Simulation summary

1. L10 PtZn, -2% biaxial strain in the (001) plane: MS2 mean density of states in a window of roughly ±0.2 eV centred on E$_{F}$ 0.241 states/eV per atom, mean magnitude of the group velocity on the Fermi surface 11.13 10⁵ m/s
2. Si2GeC (Cm), +1% uniaxial strain along [010]: PBE mean density of states in a window of roughly ±0.2 eV centred on E$_{F}$ 0.144 states/eV per atom
3. As$_{2}$Pd (I4/mmm), -1.2% biaxial strain in the (001) plane: PBEsol mean density of states in a window of roughly ±0.2 eV centred on E$_{F}$ 0.415 states/eV per atom, mean magnitude of the group velocity on the Fermi surface 7.779 10⁵ m/s
4. CGe$_{2}$Si$_{3}$ (P3m1): PBE (remark: doubtful) mean density of states in a window of roughly ±0.2 eV centred on E$_{F}$ 0.131 states/eV per atom
5. Co$_{4}$GeMn$_{2}$Sb (R-3m), -1% biaxial strain in the (0001) plane: LDA (remark: doubtful) mean density of states in a window of roughly ±0.2 eV centred on E$_{F}$ 0.744 states/eV per atom
6. ReSSe (P6$_{3}$mc): PBE+D3(BJ) mean density of states in a window of roughly ±0.2 eV centred on E$_{F}$ 0.721 states/eV per atom, G$_{VRH}$ 33.64 GPa, Young's modulus (Voigt–Reuss–Hill average) 83.96 GPa, C$_{11}$ 143.9 GPa, C$_{12}$ 9.95 GPa, C$_{13}$ 36.55 GPa
7. N$_{3}$Sc$_{2}$V (P-3m1), +3.6% uniaxial strain along [11-20]: r2SCAN mean density of states in a window of roughly ±0.2 eV centred on E$_{F}$ 0.281 states/eV per atom
8. AgCuIn2 (Pmm2): PBEsol mean density of states in a window of roughly ±0.2 eV centred on E$_{F}$ 0.292 states/eV per atom, mean magnitude of the group velocity on the Fermi surface 9.714 10⁵ m/s, (ρλ)_avg over directions 10.89 10⁻¹⁶ Ω m²
9. AsCu$_{3}$P (P-6m2), at 4 GPa: PBEsol mean density of states in a window of roughly ±0.2 eV centred on E$_{F}$ 0.726 states/eV per atom
10. As$_{2}$Cd$_{2}$Eu (P-3m1): PBEsol (remark: doubtful) mean density of states in a window of roughly ±0.2 eV centred on E$_{F}$ 0.279 states/eV per atom, spin polarization near the Fermi level 85.66 %
11. NbNiSi (F-43m), at 6 GPa: PBEsol mean density of states in a window of roughly ±0.2 eV centred on E$_{F}$ 0.900 states/eV per atom, mean magnitude of the group velocity on the Fermi surface 3.224 10⁵ m/s
12. ordered Hg$_{0.5}$Zn$_{0.5}$Se (R-3m): PBE mean density of states in a window of roughly ±0.2 eV centred on E$_{F}$ 0.389 states/eV per atom
13. NiPt$_{2}$Si$_{4}$Ti (Pm), +2.4% biaxial strain in the (010) plane, other dimensions held: PBE mean density of states in a window of roughly ±0.2 eV centred on E$_{F}$ 0.610 states/eV per atom, E$_{strained}$ − E$_{unstrained}$ 16.65 meV atom⁻¹, average in-plane normal stress (+ tensile, − compressive) 7.373 GPa
14. Ca$_{2}$FeNbO$_{6}$ (P4/mmm): r2SCAN mean density of states in a window of roughly ±0.2 eV centred on E$_{F}$ 0.184 states/eV per atom, spin polarization near the Fermi level -18.21 %, highest spin moment of any atom 3.798 Bohr magnetons
15. Au$_{2}$PPbSb (Amm2): PBE mean density of states in a window of roughly ±0.2 eV centred on E$_{F}$ 0.348 states/eV per atom
16. rutile IrO$_{2}$: PBE mean density of states in a window of roughly ±0.2 eV centred on E$_{F}$ 0.479 states/eV per atom
17. S$_{4}$SbV, sheet: LDA mean density of states in a window of roughly ±0.2 eV centred on E$_{F}$ 0.350 states/eV per atom, highest spin moment of any atom 0.000 Bohr magnetons
18. Ge$_{3}$SiSn$_{2}$ (P3m1), +2% biaxial strain in the (0001) plane: PBEsol mean density of states in a window of roughly ±0.2 eV centred on E$_{F}$ 0.064 states/eV per atom, E$_{strained}$ − E$_{unstrained}$ 8.005 meV atom⁻¹, average in-plane normal stress (+ tensile, − compressive) 2.481 GPa
19. Ge$_{2}$Ni$_{3}$Zn$_{3}$ (Pm), +1.5% biaxial strain in the (001) plane, other dimensions held: PBEsol mean density of states in a window of roughly ±0.2 eV centred on E$_{F}$ 0.403 states/eV per atom, E$_{strained}$ − E$_{unstrained}$ 5.154 meV atom⁻¹, average in-plane normal stress (+ tensile, − compressive) 4.274 GPa
20. KLaNbRuO6 (F-43m): r2SCAN (remark: doubtful) mean density of states in a window of roughly ±0.2 eV centred on E$_{F}$ 0.269 states/eV per atom, spin polarization near the Fermi level -99.49 %, highest spin moment of any atom 0.806 Bohr magnetons
21. Se$_{4}$W$_{3}$, sheet: SCAN mean density of states in a window of roughly ±0.2 eV centred on E$_{F}$ 0.387 states/eV per atom
22. CsCuN$_{2}$V (P-4m2): LAK mean density of states in a window of roughly ±0.2 eV centred on E$_{F}$ 0.194 states/eV per atom, spin polarization near the Fermi level 85.66 %, highest spin moment of any atom 1.089 Bohr magnetons
23. MoP (P6$_{3}$/mmc), started as P63/mmc: PBEsol mean density of states in a window of roughly ±0.2 eV centred on E$_{F}$ 0.428 states/eV per atom, energy per atom referenced to the WC-type structure 24.47 meV atom⁻¹
24. AuPd (R-3m), +1.2% uniaxial strain along [1-100]: PBEsol (remark: doubtful: the average over energy may be far from the value at the Fermi level itself, and can even change the other way) mean density of states in a window of roughly ±0.2 eV centred on E$_{F}$ 0.660 states/eV per atom
25. SrAu5 (P6/mmm): PBE mean density of states in a window of roughly ±0.2 eV centred on E$_{F}$ 0.349 states/eV per atom
26. LiMg$_{7}$ (P-6m2): r2SCAN mean density of states in a window of roughly ±0.2 eV centred on E$_{F}$ 0.332 states/eV per atom
27. Cu$_{5}$Ni (P-3m1): r2SCAN mean density of states in a window of roughly ±0.2 eV centred on E$_{F}$ 0.415 states/eV per atom
28. SnMoSe4 (P2/m), on the lattice of SnMoS4: r2SCAN+rVV10 mean density of states in a window of roughly ±0.2 eV centred on E$_{F}$ 0.521 states/eV per atom
29. B$_{2}$CuNaTe$_{4}$ (I422): PBEsol (remark: doubtful) mean density of states in a window of roughly ±0.2 eV centred on E$_{F}$ 0.127 states/eV per atom
30. AgCuSe$_{3}$Sn (Cm): PBE+D3 (remark: doubtful) mean density of states in a window of roughly ±0.2 eV centred on E$_{F}$ 0.105 states/eV per atom
31. Cu$_{5}$PdSn$_{2}$ (Pm): LAK mean density of states in a window of roughly ±0.2 eV centred on E$_{F}$ 0.286 states/eV per atom
32. BaGa2H2 (P-3m1): rev-vdW-DF2 mean density of states in a window of roughly ±0.2 eV centred on E$_{F}$ 0.053 states/eV per atom